Simulation summary

4H-CSi in P6_3mc, O replacing C, 4H polytype, charge +1, spin 1/2, on the hexagonal site of C, about Cs symmetry, nucleus: C with 4 Si at 1.88 to 1.89 Å, 4.59 Å from the atom with the most spin by r²SCAN on HSE06 geometries (remark: in a test radical the isotropic part was over 25% off the all-electron value) → isotropic ¹³C hyperfine coupling constant 18.2 MHz, ¹³C anisotropic hyperfine parameter b (A∥ = a + 2b) 1.66 MHz